AlB2-type MoB2, at 8 GPa / PBEsol / lowest zone-centre optic mode frequency (negative when imaginary): 314.9 1/cm